Calculated properties

Formula	Case	Method	Result
aqueous [TiCl(H$_{2}$O)$_{5}$]³⁺ ion	singlet octahedral complex	B3LYP-D4/C-PCM with no outer waters	bond length from Ti to Cl 2.193 Å; shortest bond length from Ti to water 1.983 Å; longest bond length from Ti to water 2.035 Å
aqueous [TiCl3(H2O)3]⁺	octahedral, singlet	B3LYP-D4/C-PCM with no outer waters	bond length from Ti to Cl 2.238 Å; bond length from Ti to water 2.107 Å